DFT results

AuLa$_{4}$Se$_{2}$Te (space group P2/m, #10) by r²SCAN+rVV10 => formation energy -1.77 eV per atom
B$_{6}$Ni$_{20}$Zn$_{3}$ (space group Fm-3m, #225) by r²SCAN => plasma frequency 2.45 eV, rms Fermi velocity 2.21 ×10⁵ m/s, resistivity times mean free path 20.7 ×10⁻¹⁶ Ω m²
CsNaMoS4 (space group P21/m) by r²SCAN+rVV10 => distance to the next valence band 0.04 eV
Ca2Ta2O7 (space group Fd-3m) by r²SCAN with spin–orbit coupling => valence split off energy 0.023 eV, valence spin splitting 0.00 meV, valence spin splitting coefficient α 0.00 eV Å, conduction spin splitting 0.00 meV, conduction spin splitting coefficient α 0.00 eV Å
CuLa$_{2}$P$_{3}$Pt$_{4}$ (space group P-4m2, #115) by r²SCAN => unscreened plasma energy of free electrons 3.56 eV, least unscreened plasma energy over polarisations 2.03 eV, lowest plasmon 13.96 eV, sunlight absorbed by an opaque piece 51 %, daylight through a 10 nm film 29 %, width of hyperbolic range 0.00 eV
AgIn$_{4}$S$_{8}$Sn (space group R3m, #160) by r²SCAN => volume 23.4 Å³ per atom
CaPtY (space group P-62m, #189) by r²SCAN => site moments (Y) 0.06 μB
Mn$_{2}$N$_{8}$PtSr$_{8}$ (space group C2/m, #12) by r²SCAN => states at Fermi level with spin-orbit coupling 0.38 per eV per atom